DFT results

Task: estimate the DFT-PBEsol result for VSeS (space group Imma).
Answer: formation energy -0.77 eV per atom

Task: estimate the r²SCAN+rVV10 result for tetragonal CdBeSe2 (space group #122).
Answer: formation energy -0.81 eV per atom

Task: estimate the DFT-r2SCAN result for rhombohedral Ba6SbO4(AsO4)3 (space group #160).
Answer: formation energy -2.47 eV per atom

Task: estimate the DFT-r2SCAN result for rhombohedral SrHfP2 (space group #166).
Answer: formation energy -1.40 eV per atom

Q: What does DFT-r2SCAN give for NaHf3N4 (space group P63/mmc)?
A: The formation energy is -1.66 eV per atom.

Q: What does DFT-r2SCAN give for trigonal GaTi36O18 (space group #164)?
A: The formation energy is -1.95 eV per atom.

Task: estimate the DFT-r2SCAN result for rhombohedral Hf2Co3Al (space group #166).
Answer: formation energy -0.36 eV per atom

Q: What does DFT-r2SCAN give for trigonal Ni10Zn8GeAs2 (space group #164)?
A: The formation energy is -0.21 eV per atom.

Q: What does DFT-r2SCAN give for orthorhombic Ba2Ge (space group #62)?
A: The formation energy is -0.64 eV per atom.

Task: estimate the DFT-r2SCAN result for orthorhombic Co6Pt18BP3 (space group #47).
Answer: formation energy -0.24 eV per atom

Q: What does DFT-HSE06 give for orthorhombic RhCuAs (space group #62)?
A: The formation energy is -0.36 eV per atom.

Task: estimate the r²SCAN+rVV10 result for trigonal Mg4Bi3 (space group #164).
Answer: formation energy -0.21 eV per atom